DFT results

compound & space group & functional & density [g/cm^3] & mean nearest-neighbour distance [angstrom] & a [angstrom] & length of lattice vector b [angstrom] & unit cell dimension c [angstrom] & shortest distance between zinc and a neighbouring atom [angstrom] \\
\hline
VZn3 & Cmcm & r²SCAN & 7.350 & 2.579 & 5.421 & 9.629 & 4.277 & 2.580 \\